First-principles data

C5H7N3O2S in P21/c by r2SCAN+rVV10 => minimum H–O interatomic distance 1.01 angstrom, minimum H–N interatomic distance 1.03 angstrom, minimum C–H interatomic distance 1.09 angstrom, minimum C–O interatomic distance 1.21 angstrom, minimum C–N interatomic distance 1.31 angstrom, minimum C–S interatomic distance 1.67 angstrom